Li2SiO3 (lithium metasilicate) in No. 36, (110) slab, film thickness 4.6 Å by PET-OMAD-S (machine-learned potential) -> surface formation energy 1.57 J/m2
2H-MoTe2 in P63/mmc, sheet, 1 layer by rVV10 -> E_form -0.07 eV per atom
Al5GaAs3I3 in No. 8 by rVV10 -> mean atomic volume 29.2 Å³ per atom
In2CTe (11-20) in No. 160, film thickness 3.9 Å by DFT-LDA -> calculated band gap 1.04 eV
ordered Sn0.125Si0.375Ge0.5 in No. 215 by GFN1-xTB (tight binding) -> mean atomic volume 24.1 Å³ per atom
Cs2SnCl6 (cesium tin(IV) chloride) in No. 225, (111) slab, film thickness 11.5 Å by GGA-PBEsol -> electron affinity 4.37 eV
KH2PO3Te in No. 8 by GGA-PBEsol -> calculated largest energy gap near the Fermi level 2.943 eV, calculated energy gap between occupied and unoccupied states 2.943 eV
YLaSiGeO7 in No. 1 by r²SCAN -> electron effective mass m* 0.51 m_0
Pd2Ni5 in C2/m by PET-OMat-S (machine-learned potential) -> mean atomic volume 12.2 Å³ per atom
FeCoB2 (010) in No. 38, film thickness 4.3 Å by GGA-PBE -> density of states N(E) averaged over approximately E_F ± 0.2 eV 0.902 states/eV per atom, degree of spin polarisation around E_F -42.32 %, maximum local spin moment 2.079 Bohr magnetons
AuCuSn2 in P-3m1 by AM05 -> density of states N(E) averaged over approximately E_F ± 0.2 eV 0.319 states/eV per atom, Fermi-surface average of v_F 11.42 10⁵ m/s
LaSi2TaO8 (100) in No. 119, film thickness 3.4 Å by GGA-PBE -> ionization potential (IP) 6.70 eV
BaSrF2Cl2 in No. 74 by PBE+D3(BJ) (remark: doubtful: it includes the strain energy of another functional's geometry) -> E_form -3.39 eV per atom
KRbAu2 in Fm-3m, neutral Rb-on-K antisite, 32-atom cell by r²SCAN -> average outward relaxation of the first-neighbor shell around the defect 0.055 Å, maximum change in position of a host atom 0.055 Å
Ge3CSi6 in No. 8 by GGA-PBEsol -> mean atomic volume 18.7 Å³ per atom
WN2 (tungsten dinitride) in No. 227, carbon substituting for nitrogen (C_N), substitution level 1/16 by GGA-PBE -> unit-cell parameter a 8.602 Å, ⟨d⟩ from the doped site to its 2 NNs 1.927 Å, per-atom volume change ΔV/V_0 0.933 %